Simulation summary

## zinc blende Si₀.₅Ge₀.₅, F at an interstitial site complexed with O at an interstitial site, an ordered alloy, charge 0, spin 1/2, about Cs symmetry, nucleus: Ge with 4 Si at 2.40 Å, 3.83 Å from the atom with the most spin
DFT-HSE06 results
remark: this charge is never the stable one; sensitive to the k-mesh; the isotropic part lacks core polarization
isotropic ⁷³Ge hyperfine constant: -13.8 MHz
⁷³Ge axial hyperfine parameter b (defined by A∥ = a + 2b): -2.76 MHz

## alpha-quartz GeO₂, Al at the Ge position complexed with Si at the Ge position, charge 0, spin 1/2, about C1 symmetry, nucleus: Ge with 4 O at 1.72 to 1.75 Å, 3.96 Å from the atom with the most spin
DFT-HSE06 results
remark: HSE06, which gave the structure, may spread the hole too far; the isotropic part lacks core polarization
isotropic ⁷³Ge hyperfine constant: 3.67 MHz
⁷³Ge axial hyperfine parameter b (defined by A∥ = a + 2b): -0.11 MHz

## Ge, Bi on a lattice site complexed with P on a lattice site, at the measured lattice, charge +1, spin 1/2, about Cs symmetry, nucleus: Ge with 4 Ge at 2.44 to 2.45 Å, 10.46 Å from the atom with the most spin, mean of 2 alike
PBEsol on HSE06 geometries results
remark: this charge is never the stable one; the isotropic part lacks core polarization
isotropic ⁷³Ge hyperfine constant: -12.8 MHz
⁷³Ge axial hyperfine parameter b (defined by A∥ = a + 2b): -0.33 MHz